Simulation summary

Task: estimate the hybrid DFT (HSE06) result for a Si dangling bond (backed by three Si, a centre of the Pb family) near the interface of SiO2 on Si(001) (model 3) (0.9 Å into the Si from interface 1) (remark: one site in one model; shallow levels aren't counted).
Answer: charge state of lowest formation energy with E$_F$ at the silicon valence band edge 0.00 e and equilibrium defect charge for the Fermi level at E$_C$ of Si -1 e